First-principles data

Q: What does PBE give for Co₂Fe₃MnNi₂ (space group Fmmm)?
A: The lattice constant a is 6.166 Å, the lattice constant b is 7.773 Å, the lattice constant c is 7.829 Å, the density is 8.103 g/cm³, the mean distance to the nearest neighbour is 2.480 Å and the shortest distance from Ni to its first shell of neighbours is 2.480 Å.